r2SCAN+rVV10 predicts that the (100) face of Sn₁₅MnTe₁₆ (Im-3m) has a surface energy of 0.3 J/m^2.